{"formula": "Br6 Cs2 Po1", "sg": "Fm-3m", "xc": "r2SCAN+rVV10", "mass density [g/cm³]": 4.82, "formation energy ΔEcp relative to the most competing phases [meV atom⁻¹]": -129, "cohesive energy per atom [eV/atom]": 2.76, "measured": "density = 4.75 g/cm³ (face-centered cubic)"}
{"formula": "Ba1 Cu2 P2", "sg": "I4/mmm", "xc": "linear response in PBEsol", "electron-phonon interaction constant λ": 0.50}
{"formula": "Ba3 O9 Sc2 W1", "sg": "P-3m1", "xc": "a calculation of effective masses (r2SCAN on HSE06's structure, without spin-orbit coupling)", "averaged hole mass from the r2SCAN meta-GGA [m_e]": 2.29, "electron DOS mass [m_e]": 1.59, "effective electron mass mn* in the direction of lowest mass [m_e]": 1.00, "electron effective mass in the heaviest direction [m_e]": 1.28, "interband spacing to the next-higher band at the electron band edge [eV]": 0.12, "hole DOS mass [m_e]": 2.92}
{"formula": "Bi1 Li1 O5 Pb3", "sg": "Cm", "xc": "DFT-HSE06", "volume per atom [A^3/atom]": 20}
{"formula": "Ca2 O5 W1", "sg": "P21/c", "xc": "DFT-r2SCAN", "E_f [eV/atom]": -3.0}
{"formula": "Se1 Te2", "sg": "P3m1", "xc": "DFT-r2SCAN", "theoretical Kane parameter Ep for the transition across the lowest direct bandgap [eV]": 2.21, "theoretical absorption onset relative to the band gap [eV]": 0.09}
{"formula": "ThW2O8 (thorium(IV) tungstate)", "sg": "I-4", "xc": "DFT-r2SCAN", "net magnetic moment μ [Bohr magnetons per atom]": 0.0}
{"formula": "Be1 Pd1 Pt1", "sg": "P4/mmm", "xc": "DFT-r2SCAN", "volume per atom [A^3/atom]": 13}
{"formula": "Na1 Rb1 Te2 Zn1", "sg": "C2/m", "xc": "DFT-r2SCAN", "theoretical smallest direct band-gap energy Eg,dir [eV]": 2.50}
{"formula": "B2 C3 Th3", "sg": "P2/m", "xc": "DFT-PBEsol", "volume per atom [A^3/atom]": 15}
{"formula": "AgGaCl5", "sg": "C2", "xc": "r2SCAN+rVV10", "transparency bandwidth above the lowest plasmon energy [eV]": 2.46, "hyperbolic bandwidth [eV]": 1.77, "CIELAB chroma": 22, "L* colour parameter": 47, "color coordinate a*": 15, "b*": 16}
{"formula": "Li2S (dilithium sulfide)", "sg": "Pnma", "xc": "DFT-r2SCAN", "net magnetic moment μ [Bohr magnetons per atom]": 0.0}